Compound	System	Method	Remark	Anharmonic wavenumber estimated from a Morse potential [cm^-1]
Q³ α-cristobalite SiO2(101) surface (4.9 SiOH nm⁻²)	band of the O-H stretch of weakly hydrogen-bonded OH bonded to Si (one mode per cell) at the reacting site after the step O-H* + SiMe3(NC4H8) → O-SiMe2(NC4H8)* + CH4, 1.6 nm² cell	r²SCAN+rVV10	such values missed their lab check in r2SCAN+rVV10; the product may have lower forms; rough for a hydrogen-bonded group	3511